Computed values

the reaction cyclo[C(CHCH2)CHCHCHCH]* → cyclo[C(CHCH)CHCHCHCH]* + H* on Mo(110) / RPBE//rev-vdW-DF2 / ETS − EIS, with the adsorbed reactant as initial state 0.76 eV
CNH2* → NH2* + C* on Si-terminated NiSi2(111) / optB88-vdW//rev-vdW-DF2 (remark: the same calculation in rev-vdW-DF2 missed its lab check) / ETS − EIS, with the adsorbed reactant as initial state 0.92 eV